First-principles data

Li2NiBN [Cmcm]; PBE; net moment: 0.00 μB/atom